{"compound": "FrCsPdBr4", "space_group": "Pmmm, orthorhombic", "method": "r2SCAN+rVV10", "formation enthalpy [eV per atom]": -1.34}
{"compound": "MnWN2", "space_group": "Pbcm, orthorhombic", "method": "DFT-r2SCAN", "largest local moment [μB]": 3.85, "magnetization [T]": 0.00, "energy of the lowest non-ferromagnetic order relative to the ferromagnetic state [meV per magnetic atom]": -293}
{"compound": "NaZnB2O4F", "space_group": "P21", "method": "r2SCAN+rVV10", "incompressibility [GPa]": 64}
{"compound": "K2BaAg2(CN)4", "space_group": "I-4m2, tetragonal", "method": "DFT-HSE06", "calculated direct band gap [eV]": 1.01}
{"compound": "TiTaWO6", "space_group": "P1, triclinic", "method": "r2SCAN+U", "calculated band-gap energy [eV]": 0.95}
{"compound": "MnCo6", "space_group": "R-3, rhombohedral", "method": "DFT-r2SCAN", "largest local moment [μB]": 3.39, "magnetization [T]": 2.11, "absolute value of the spin polarization at EF [%]": 64, "energy of the lowest non-ferromagnetic order relative to the ferromagnetic state [meV per magnetic atom]": 98}
{"compound": "4H-BaCrO3", "space_group": "P63/mmc, hexagonal", "method": "DFT-r2SCAN", "V/N [Å³ per atom]": 12.8}
{"compound": "CsAu5Se3", "space_group": "Pmma, orthorhombic", "method": "DFT-PBE", "V/N [Å³ per atom]": 35.0}